First-principles data

We ran r2SCAN+SOC on Ti6Nb2VZn3 (No. 65) (under biaxial strain of +1.2% in the (001) plane) and found that its average volume per atom is 16.2 Å3/atom.